Computed values

Crystal, Case, Theory, Remark, Enthalpy of mixing from the two-dimensional end members Sn₅S₇Se₃ and Ge₅S₇Se₃ of the same structure type [meV/atom]
Sn2Ge3S7Se3, sheet, GGA-PBE, doubtful: it includes the strain energy of another functional's geometry, 18.55